* Au$_{4}$InSb$_{3}$ (Cm): PET-OMat-S (machine-learned potential) (remark: doubtful: the cell and its end members may not have kept one structure) energy of mixing from AuSb and AuIn in the P21/m structure -2.088 meV/atom